Within mBJ, Ca₃BSbO₃ (No. 194) is found to have a calculated band gap of 2.99 eV.
Within HSE06, Ni₃Ta (No. 223) is found to have a calculated band gap of 0.00 eV.
ZrLiRbF₆ (No. 149) (at the lattice parameters of RbLiTiF₆) was studied in HSE06, where its calculated band gap equals 9.47 eV.
Within RS-DDH, Rb₂K₂SeTe (No. 160) is found to have a calculated band gap of 3.68 eV.